formula & system & functional & remark & result \\
\hline
rock salt AlN with Be on 16.7% of the cation sites and Ge on 16.7% of the cation sites & stress-free, one quasi-random Al32Be8Ge8N48 cell & DFT-PBEsol & the same calculation in HSE06 missed its lab check & theoretical bandgap (counting any defect levels) 2.5 eV \\
polar orthorhombic (Pca21) HfO2 with Y on 6.25% of the cation sites and compensating vacancies on 1.56% of the O sites & (111) film at +2% biaxial strain, one quasi-random Hf30Y2O63 cell, uniform polarization reversal through the tetragonal structure & HSE06 on r2SCAN+rVV10 geometries & the tetragonal structure is distorted & theoretical bandgap (at the transition state) 5.4 eV \\
wurtzite ZnO with Ce on 2.08% of the cation sites and compensating vacancies on 2.08% of the cation sites & stress-free, one quasi-random Zn46CeO48 cell, lowest unconstrained path found for polarization reversal in 48 formula units & HSE06 on r2SCAN+rVV10 geometries & - & theoretical bandgap (at the transition state) 2.6 eV \\
MgO:Zn (rock salt, 8 Zn_Mg in 16 f.u.) & single quasirandom supercell with P1 symmetry at zero stress & HSE06 on r2SCAN+rVV10 geometries & not checked against measurements & theoretical bandgap 3.9 eV \\